Simulation summary

compound & symmetry & system & theory & remark & result & measured \\
\hline
tetragonal CaLa$_{2}$Cu$_{3}$ & P4/mmm, tetragonal & strontium on the lanthanum site (SrLa), site fraction 1/8 & PBEsol & - & electronic DOS in a window of about ±0.4 eV centered on the Fermi energy 0.806 states/eV per atom & - \\
orthorhombic Pd$_{3}$Bi & Pmma, orthorhombic & magnesium on the bismuth site (MgBi) (site 2 of 2), site fraction 1/8 & r²SCAN & - & substitution energy E$_{sub}$ -1.0 eV & - \\
monoclinic Pt$_{2}$Cu$_{3}$ & C2/m, monoclinic & neutral boron interstitial ($\mathrm{B_{i}}$), 30-site supercell & optB88-vdW & - & electronic DOS in a window of about ±0.4 eV centered on the Fermi energy 0.512 states/eV per atom & - \\
monoclinic Ti$_{4}$TaRu & C2/m, monoclinic & - & PBEsol & - & mean atomic volume 16 Å³/atom & - \\
tetragonal Ti$_{4}$In$_{2}$C & I4$_{1}$/amd, tetragonal & zirconium on the titanium site (ZrTi) (13-fold site), site fraction 1/16 & PBEsol & - & substitution energy E$_{sub}$ -0.1 eV & - \\
(101) tetragonal TiNi$_{4}$Al$_{5}$ surface & P4/mmm, tetragonal & d$_{slab}$ = 11.2 Å & HLE17 & - & electronic DOS in a window of about ±0.2 eV centered on the Fermi energy 0.589 states/eV per atom & - \\
tetragonal Be$_{2}$Zn$_{2}$STe$_{3}$ & P$\bar{4}$m2, tetragonal & - & r²SCAN & - & unit-cell edge length a 4.029 angstrom; cell parameter along the c axis 11.44 angstrom & - \\
trigonal BaSc$_{2}$S$_{3}$ & P$\bar{3}$m1, trigonal & indium on the scandium site (InSc), site fraction 1/8 & LDA & - & electronic DOS in a window of about ±0.4 eV centered on the Fermi energy 0.442 states/eV per atom & - \\
Ta2NbVN4 & P-6m2 & O substituting for N (next to 3 Ta and 3 V), 1 in 16 & HSE06 & - & calculated electronic gap between occupied and empty levels 0.000 eV & - \\
(001) monoclinic Hf$_{2}$Ta$_{2}$C$_{3}$ surface & C2/m, monoclinic & d$_{slab}$ = 5.3 Å & r²SCAN & - & surface energy σ 2.6 J/m2 & - \\
monoclinic Sc$_{4}$Te$_{4}$Se & C2/m, monoclinic & - & SG4 & doubtful: it includes the strain energy of another functional's geometry & E$_{f}$ -1.3 eV/atom & - \\
Ti2WSi2 & P4/mbm & neutral Si vacancy, 30-atom cell & r2SCAN+SOC & - & electronic DOS in a window of about ±0.4 eV centered on the Fermi energy 0.446 states/eV per atom & - \\
monoclinic ZrHf$_{2}$SeS$_{5}$ & Cm, monoclinic & - & HSE06+D3(BJ) & - & harmonic mean of the directional hole effective masses 0.734 m_0 & - \\
(010) orthorhombic Sr$_{3}$SSe$_{2}$ surface & Immm, orthorhombic & d$_{slab}$ = 6.1 Å & PBEsol & - & VBM depth below vacuum 4.5 eV & - \\
La2ScZn3Ga4 & C222 & Sn substituting for Zn (4-fold site), 1 in 9 & HSE06 & - & electronic DOS in a window of about ±0.4 eV centered on the Fermi energy 0.310 states/eV per atom & - \\
trigonal AuCuIn$_{2}$Sn$_{4}$ & P3m1, trigonal & neutral antisite tin on the copper sublattice (SnCu), 32-site supercell & r²SCAN & - & average nearest-neighbor outward relaxation at the defect site 0.257 angstrom; maximum change in position of a host atom 1.023 angstrom & - \\
wolframite-type MgWO4 & P2/c & Y substituting for W, 1 in 8 & vdW-DF-cx & doubtful: it includes the strain energy of another functional's geometry & substitution energy E$_{sub}$ 4.1 eV & - \\
trigonal Cd6 S1 Se1 Te4 & P3m1 & - & r²SCAN & - & unit-cell edge length a 4.510 angstrom; cell parameter along the c axis 22.08 angstrom & - \\
(100) orthorhombic GaB$_{2}$P$_{3}$ surface & Imm2, orthorhombic & d$_{slab}$ = 10.1 Å & r2SCAN+SOC & - & VBM depth below vacuum 5.6 eV & - \\
monoclinic ScInGaN$_{3}$ & Cc, monoclinic & neutral scandium monovacancy (VSc), 36-atom simulation cell, with respect to the elemental phases & PET-OMat-S (machine-learned potential) & - & defect formation enthalpy ΔH$_{f}$ 9.3 eV & - \\
L12 VPt$_{3}$ & - & germanium on the vanadium site ($\mathrm{Ge_{V}}$), site fraction 1/8 & r²SCAN & - & unit-cell edge length a 3.906 angstrom; doped-site bond distance d$_{avg}$, averaged over the 12 nearest neighbours 2.788 angstrom; ΔV$_{atom}$/V$_{atom}$ 0.339 % & - \\
Pt$_{5}$Ni & - & film with its surfaces parallel to the (010) planes, about 12 Å thick, with copper in place of the outermost platinum & vdW-DF2 & - & DOS spin polarization near E$_{F}$ -16.44 %; maximum local spin moment 0.433 μB & - \\
(010) monoclinic CdHg$_{4}$ZnS$_{6}$ surface & Cm, monoclinic & d$_{slab}$ = 18.4 Å & HSE06 & - & calculated band gap 1.4 eV & - \\
Y3CoTe & P21/m & (010) surface, 9.7 Å film & r²SCAN & - & calculated band gap 0.0 eV & - \\
CsCl-type NpAs & Pm-3m & - & MS-PBEl & - & electronic DOS in a window of about ±0.2 eV centered on the Fermi energy 2.198 states/eV per atom; ⟨v$_{F}$⟩ 1.217 10⁵ m/s; DOS spin polarization near E$_{F}$ 95.79 %; maximum local spin moment 3.833 μB & NpAs (Fm-3m): ordered moment 2.5 μB (for Np, 4.2 K) \\
Ba5Sr2Ca5 & C2/m & neutral Sr vacancy, 36-atom cell, from the pure elements & HSE06 & doubtful: it includes the strain energy of another functional's geometry & defect formation enthalpy ΔH$_{f}$ 0.8 eV & - \\
tetragonal SnSe & I4/mmm, tetragonal & bismuth on the selenium site (BiSe), site fraction 1/18 & r²SCAN & - & unit-cell edge length a 4.265 angstrom; cell parameter along the c axis 12.88 angstrom; doped-site bond distance d$_{avg}$, averaged over the 5 nearest neighbours 3.095 angstrom; ΔV$_{atom}$/V$_{atom}$ -1.444 % & - \\
Ca5Ge3H & I4/mcm & neutral H vacancy, 36-atom cell, from the pure elements & SevenNet-0 (machine-learned potential) & - & defect formation enthalpy ΔH$_{f}$ 0.9 eV & - \\
monoclinic Cs$_{3}$RbCu$_{2}$P$_{2}$ & Pm, monoclinic & neutral rubidium monovacancy (VRb), 32-atom simulation cell, with respect to the elemental phases & r2SCAN+D4 & - & defect formation enthalpy ΔH$_{f}$ 0.9 eV & - \\
(010) monoclinic Ag$_{5}$SnSe$_{6}$ surface & C2/m, monoclinic & d$_{slab}$ = 17.3 Å & r2SCAN+SOC & - & electronic DOS in a window of about ±0.2 eV centered on the Fermi energy 0.496 states/eV per atom & - \\
orthorhombic FrAgS & Cmcm, orthorhombic & - & PBEsol & - & transverse sound velocity v$_{t}$ of the polycrystalline aggregate 0.944 km/s; Debye temperature from elastic wave velocities 96.03 K & - \\
TaSi & P213 & - & HSE06 & - & electronic DOS in a window of about ±0.2 eV centered on the Fermi energy 0.239 states/eV per atom & - \\